First-principles data

| Compound | Symmetry | System | Functional | Remark | Result |
|---|---|---|---|---|---|
| FeB-type TiSi(001) | - | 5.0 Å slab | DFT-LDA | - | D(E) averaged from about 0.2 eV below to about 0.2 eV above EF 1.173 states/eV per atom |
| Mo1 N2 Ta1 | - | film with its surfaces parallel to the (10-10) planes, thickness ≈ 7 Å, As substituted for the outermost N | LDA (VWN) | - | D(E) averaged from about 0.2 eV below to about 0.2 eV above EF 0.580 states/eV per atom |
| WAlAs | I4mm | (110) surface, 7.0 Å film | DFT (PBEsol) | - | D(E) averaged from about 0.2 eV below to about 0.2 eV above EF 0.713 states/eV per atom |
| Sb2 Si1 Zn1(11-20) | R3m, rhombohedral | 10.7 Å slab | r2SCAN+SOC | - | D(E) averaged from about 0.2 eV below to about 0.2 eV above EF 0.194 states/eV per atom |
| C2 Hf1 Zr1(10-10) | R-3m, rhombohedral | 4.8 Å slab | DFT (PBE) | - | D(E) averaged from about 0.2 eV below to about 0.2 eV above EF 0.900 states/eV per atom |
| TaN | P-62m | - | revPBE | - | D(E) averaged from about 0.2 eV below to about 0.2 eV above EF 0.091 states/eV per atom |
| HfWO4 | Cmmm | (010) surface, 10.4 Å film | DFT (PBEsol) | - | D(E) averaged from about 0.2 eV below to about 0.2 eV above EF 0.681 states/eV per atom |
| C5 Ta4(001) | I4/m, tetragonal | 4.4 Å slab | DFT (PBE) | doubtful | D(E) averaged from about 0.2 eV below to about 0.2 eV above EF 0.124 states/eV per atom |
| delta-WN(11-20) | - | 7.1 Å slab | DFT (PBEsol) | - | D(E) averaged from about 0.2 eV below to about 0.2 eV above EF 0.650 states/eV per atom |
| C1 N1 Ta1 Ti1(11-20) | R3m, rhombohedral | 9.2 Å slab | DFT (PBE) | doubtful | D(E) averaged from about 0.2 eV below to about 0.2 eV above EF 0.299 states/eV per atom |
| C3 Mo1 Si2(010) | Imm2, orthorhombic | 14.4 Å slab | r2SCAN meta-GGA | - | D(E) averaged from about 0.2 eV below to about 0.2 eV above EF 0.339 states/eV per atom |
| Pt1 Te1(10-11) | R-3m, rhombohedral | 6.8 Å slab | DFT (PBE) | - | D(E) averaged from about 0.2 eV below to about 0.2 eV above EF 0.447 states/eV per atom |
| Mo1 Si4 W1 | - | film with its surfaces parallel to the (010) planes, ~8 Å thick ({001} of the parent tetragonal lattice) | SCAN | doubtful | D(E) averaged from about 0.2 eV below to about 0.2 eV above EF 0.331 states/eV per atom |
| W | Im-3m | (111) surface, 3.6 Å film | DFT (PBEsol) | - | D(E) averaged from about 0.2 eV below to about 0.2 eV above EF 1.757 states/eV per atom |
| ScAuGe | P4/nmm | (100) surface, 7.1 Å film | DFT (PBE) | - | D(E) averaged from about 0.2 eV below to about 0.2 eV above EF 0.730 states/eV per atom |
| B2 Zr1 | - | film with its surfaces parallel to the (11-20) planes, ~9 Å thick | DFT (PBE) | - | D(E) averaged from about 0.2 eV below to about 0.2 eV above EF 0.425 states/eV per atom |
| Na1 Sb1 Zn1 | P4/nmm, tetragonal | - | DFT-LDA | - | D(E) averaged from about 0.2 eV below to about 0.2 eV above EF 0.132 states/eV per atom |
| Ag1 Al2 Ni1(11-20) | R3m, rhombohedral | 4.3 Å slab | r2SCAN meta-GGA | doubtful | D(E) averaged from about 0.2 eV below to about 0.2 eV above EF 0.650 states/eV per atom |
| B1 Cr1 | Cmcm, orthorhombic | - | WC | - | D(E) averaged from about 0.2 eV below to about 0.2 eV above EF 0.682 states/eV per atom; average vF 3.351 10⁵ m/s |
| Ag1 Cu2 Sn1(001) | Cmcm, orthorhombic | 4.4 Å slab | r2SCAN meta-GGA | - | D(E) averaged from about 0.2 eV below to about 0.2 eV above EF 0.493 states/eV per atom |
| Ni1 Se1 Te1(11-20) | P3m1, trigonal | 9.3 Å slab | WC | - | D(E) averaged from about 0.2 eV below to about 0.2 eV above EF 0.543 states/eV per atom |
| Al6 Hf1 Zr1(100) | I4mm, tetragonal | 8.0 Å slab | DFT (PBE) | - | D(E) averaged from about 0.2 eV below to about 0.2 eV above EF 0.495 states/eV per atom |
| SrGa2Al2 | Imm2 | - | DFT (PBEsol) | - | D(E) averaged from about 0.2 eV below to about 0.2 eV above EF 0.229 states/eV per atom |
| Mn2 P1 Sb1 Se6 | R3, rhombohedral | 2D form, 2-layer slab | DFT-LDA | - | D(E) averaged from about 0.2 eV below to about 0.2 eV above EF 0.507 states/eV per atom; spin polarisation in the vicinity of the Fermi level 46.36 %; largest local magnetic moment (spin contribution) 3.726 Bohr magnetons |
| Al | - | - | WC | - | D(E) averaged from about 0.2 eV below to about 0.2 eV above EF 0.390 states/eV per atom; average vF 14.98 10⁵ m/s |
| C54 TiSi2 | - | - | DFT-LDA | - | D(E) averaged from about 0.2 eV below to about 0.2 eV above EF 0.362 states/eV per atom |
| Fe1 Mn1 Ni1(11-20) | P3m1, trigonal | 4.9 Å slab | DFT (PBEsol) | doubtful | D(E) averaged from about 0.2 eV below to about 0.2 eV above EF 1.714 states/eV per atom |
| NbMoSe4 | Cm | - | DFT (PBE) | - | D(E) averaged from about 0.2 eV below to about 0.2 eV above EF 0.552 states/eV per atom |
| Ti2AuCu | P4mm | - | DFT (PBEsol) | - | D(E) averaged from about 0.2 eV below to about 0.2 eV above EF 0.556 states/eV per atom; average vF 3.909 10⁵ m/s; Hill-averaged shear modulus GH 70.22 GPa; Hill Young's modulus EH 183.0 GPa; C11 203.6 GPa; C12 126.9 GPa |
| Cu1 Hf2 Pt1 | P4/mmm, tetragonal | - | DFT (PBEsol) | - | D(E) averaged from about 0.2 eV below to about 0.2 eV above EF 0.768 states/eV per atom |
| Mo | - | film with its surfaces parallel to the (111) planes, thickness ≈ 13 Å, In substituted for the outermost Mo | WC | - | D(E) averaged from about 0.2 eV below to about 0.2 eV above EF 0.901 states/eV per atom |
| fluorite-type PtAl2 | Fm-3m | (111) surface, 13.6 Å film | r2SCAN meta-GGA | - | D(E) averaged from about 0.2 eV below to about 0.2 eV above EF 0.430 states/eV per atom |